First-principles data

Q: What does r2SCAN+D3(BJ) give for LuSe5 (Cmcm)?
A: The lattice constant a is 3.859 Å, the lattice parameter b is 14.88 Å, the c is 11.18 Å, the D_calc is 5.896 g/cc, the average distance from each atom to its closest neighbor is 2.608 Å and the shortest Se nearest-neighbour distance is 2.409 Å.

Task: estimate the DFT-LDA result for AgAu₂PSe₄ (I4̄2m).
Answer: formation enthalpy 0.16 eV/atom

Q: What does r2SCAN meta-GGA give for FeCo₂Ni (I4̄m2) (+1.6% biaxial strain in the (001) plane)?
A: The net spin moment is 1.76 μ_B/atom.

Q: What does r2SCAN meta-GGA give for LiAgHgSnS₃Te (P1)?
A: The cell volume per atom is 25.8 A^3/atom.

Q: What does r2SCAN meta-GGA give for InScN₂ (P3̄m1) (P-3m1 order with 50% unlike pairs)?
A: The cell volume per atom is 14.1 A^3/atom.

Q: What does DFT (PBEsol) give for TiRh₂B₄ (Immm)?
A: The formation enthalpy is -0.66 eV/atom.

Q: What does r2SCAN meta-GGA give for CsTiI₃ (P6₃/mmc) (+2% biaxial strain in the (10-10) plane, other dimensions held)?
A: The calculated bandgap is 0.00 eV.

Q: What does GAM give for Hf₂Ta₅ (I4/mmm)?
A: The cell volume per atom is 19.6 A^3/atom.

Q: What does HSEsol give for Ti₃SiB (Cmcm) (at 6 GPa)?
A: The N(E) within ~0.2 eV of EF is 0.448 states/eV per atom.

Task: estimate the r2SCAN meta-GGA result for BaRuGa6 (P4/mmm).
Answer: cell volume per atom 20.0 A^3/atom

Q: What does MACE-MPA-0+D3(BJ) (machine-learned potential) give for Ge6H22N2O6P2 (P21/c)?
A: The bulk elastic modulus is 16 GPa.

Q: What does rSCAN give for orthorhombic CsPbBr₃?
A: The median ħω of optical transitions is 6.351 eV.

Task: estimate the MACE-MPA-0 (machine-learned potential) result for Pt4CoRhCu8 (P2/m).
Answer: polycrystalline shear modulus in the Voigt-Reuss-Hill approximation 68.77 GPa, VRH Young's modulus 183.1 GPa, Hill-averaged Poisson ratio 0.331, longitudinal sound velocity vl (polycrystalline) 4.611 km s⁻¹, transverse sound velocity vt of the polycrystalline aggregate 2.315 km s⁻¹ and θD^el 325.4 K

Task: estimate the PET-OMat-S (machine-learned potential) result for Mn5S6 (P-31c) (remark: not the ground state).
Answer: formation enthalpy -0.58 eV/atom

Task: estimate the RPA@PBEsol result for VMnFeAl (F4̄3m) (remark: doubtful: it includes the strain energy of another functional's geometry).
Answer: formation enthalpy -0.30 eV/atom

Q: What does BEEF-vdW give for Ba₂SBr₂ (R3̄m) (on the lattice of Pb2SBr2)?
A: The bulk elastic modulus is 33 GPa.

Q: What does Stillinger-Weber (force field) give for Hg₆SSeTe₄ (P3m1)?
A: The cell volume per atom is 31.1 A^3/atom.

Q: What does MACE-MPA-0 (machine-learned potential) give for LuCu2As2 (P-3m1)?
A: The formation enthalpy is -0.60 eV/atom.

Q: What does vdW-DF2 give for Ti₂WB₂ (P4/mbm)?
A: The cell volume per atom is 12.1 A^3/atom.

Task: estimate the HSE06+D3 result for C₆H₆IP (P2₁/m) (-0.8% uniaxial strain along [010]).
Answer: calculated Eg (direct) 3.863 eV

Q: What does LDA+SOC give for Mn₃PtPdNi₇ (Pmmm) (at 6 GPa)?
A: The calculated bandgap is 0.00 eV.

Task: estimate the BEEF-vdW result for ReWCr₁₀ (P1̄) (+1% biaxial strain in the (001) plane).
Answer: N(E) within ~0.4 eV of EF 0.918 states/eV per atom

Q: What does PET-OMAD-S (machine-learned potential) give for TlTe₂ (C2/m)?
A: The cell volume per atom is 33.3 A^3/atom.

Task: estimate the HSE06 hybrid DFT result for TlCu₃Se₂ (C2/m) (+3% biaxial strain in the (001) plane).
Answer: calculated bandgap 1.13 eV

Q: What does PET-OMAD-S (machine-learned potential) give for famatinite-type Cu₃SbSe₄ (-2.25% biaxial strain in the (110) plane)?
A: The strain energy is 6.342 meV/atom and the mean in-plane stress (negative in compression) is -2.008 GPa.

Q: What does HSE06 hybrid DFT give for Fe₇InN₂ (Fm3̄m) (+1.5% biaxial strain in the (001) plane, other dimensions held) (remark: doubtful)?
A: The strain energy is 3.453 meV/atom and the mean in-plane stress (negative in compression) is 3.687 GPa.

Q: What does HSE06+D3(BJ) give for W3S2Se2Te2 (P3m1) (-2% biaxial strain in the (0001) plane)?
A: The cell volume per atom is 19.3 A^3/atom.

Q: What does HSE06 hybrid DFT give for KRbNaHoF₆ (F4̄3m)?
A: The largest local magnetic moment (spin contribution) is 3.927 μB.

Task: estimate the TM result for LaIrPb₂ (Cmcm) (remark: doubtful: it includes the strain energy of another functional's geometry).
Answer: formation enthalpy -0.28 eV/atom

Q: What does HSE06 hybrid DFT give for Ac₂HfN₂S₂ (I4/mmm)?
A: The electron effective mass m* is 0.39 m_e.

Task: estimate the r2SCAN meta-GGA result for Co5Pd2Ni (R3m).
Answer: net spin moment 1.33 μ_B/atom

Q: What does SOGGA give for IrRh₃ (Pm3̄m)?
A: The N(E) within ~0.2 eV of EF is 1.201 states/eV per atom, the avg. Fermi velocity vF is 4.989 10⁵ m/s, the polycrystalline shear modulus in the Voigt-Reuss-Hill approximation is 200.8 GPa, the VRH Young's modulus is 501.8 GPa, the elastic stiffness coefficient c11 is 535.3 GPa and the elastic stiffness coefficient c12 is 232.6 GPa.